Calculated properties

When C10H6N2Se2 (space group P-1, #2) is calculated with r²SCAN+D3(BJ), the B0 is 12 GPa.
When ScK2H5 (space group P4/mmm, #123) is calculated with LDA, the average volume per atom is 17.8 Å3/atom.
When Ti5Co (space group Cmmm) is calculated with LDA, the average volume per atom is 14.6 Å3/atom.
We ran SevenNet-0 (machine-learned potential) on Co4Ir2MoTi (space group Amm2, #38) and found that its softest optical mode frequency at q = 0 (negative if unstable) is 64.51 1/cm.
We ran HSE06+D3(BJ) on Sb2S7 (space group P-1) (-3% biaxial strain in the (001) plane, other dimensions held) and found that its computed Eg^dir is 1.911 eV.
When Sn4PdRhBa2 (space group Amm2, #38) is calculated with SevenNet-0 (machine-learned potential), the average volume per atom is 27.7 Å3/atom.
We ran rev-vdW-DF2 on In4S4TeSe (space group Cm) and found that its average volume per atom is 24.7 Å3/atom.
We ran MACE-MPA-0 (machine-learned potential) on Co3PdSiGe3 (space group Cm, #8) and found that its G_VRH is 49.44 GPa, its Hill-averaged Young's modulus is 132.2 GPa, its VRH Poisson's ratio is 0.336, its longitudinal sound speed in the polycrystalline material is 5.011 km s⁻¹, its speed of sound (shear waves, polycrystal) is 2.488 km s⁻¹ and its Debye temperature (elastic) is 347.0 K.